Simulation summary

## bare, unpassivated (111) Cu2O, surface Cu atom (bonded to O, and to C of the adsorbate; 0.5 Å below the adsorbate-free surface's top heavy atom) beside intact adsorbed Mo(CO)6, adsorption density 0.81 nm⁻²
r2SCAN ΔSCF on r2SCAN+rVV10 geometries results
remark: its lab check passed, but had no case like this; another termination may be more stable; the surface is metastable, as it has a lower form; partly dissociated, with a bond stretched by over 18%; includes a rearrangement of the slab; a bond of the surface opens; less sure for a transition metal in a compound
Cu 2p3/2 core-level shift excluding final-state screening, relative to the same line of the substrate: 0.83 eV